Calculated properties

formula & system & method & remark & result \\
\hline
bare Si(100), with buckled dimers (p(2×2)) & band of the symmetric C-H stretch of CH3 bonded to N (2 modes per cell) at the reacting site after the step SiMe3(NMe2) → SiMe3* + NMe2*, 1.2 nm² cell & r²SCAN+rVV10 & the product may have lower forms & harmonic wavenumber (intensity-weighted mean) 2947 cm-1; anharmonic wavenumber (Morse estimate) 2817 cm-1; harmonic wavenumber with D in place of H 2117 cm-1 \\
alpha-cristobalite SiO$_{2}$ (101) surface carrying 4.9 × 10¹⁴ single silanols/cm² & band of the Si-O stretch of O bonded to In and Si (one mode per cell) at the reacting site after the step O-H* + InMe3 → O-InMe2* + CH4, lateral cell size 1.6 nm² & GGA-PBEsol & such values missed their lab check in r2SCAN+rVV10; the product may have lower forms & harmonic wavenumber 980 cm-1 \\